trigonal Nb2LiCsO6 (P-3) by DFT-HSE06 => calculated E_g^dir 5.49 eV